First-principles data

WC gives SiGe (space group P6_3/mmc) (remark: doubtful: it includes the strain energy of another functional's geometry) a relative energy E_rel (reference: P-6m2 structure) of 261.6 meV atom⁻¹.

GW (G₀W₀@PBEsol) gives HfZrO4 (space group Pmmn) a computed electronic band gap of 5.93 eV.

PET-MAD-S 1.6+D3(BJ) (machine-learned potential) predicts that wurtzite GaN (space group P63mc) (+1.6% biaxial strain in the (11-20) plane) has an E(ε) − E(0) of 7.092 meV atom⁻¹ and an average of the two in-plane principal stresses (tension taken as positive) of 6.188 GPa.

PBEsol gives ZrTaCu2 (space group P4mm) (at 2 GPa) a mean atomic volume of 15.4 Å3/atom.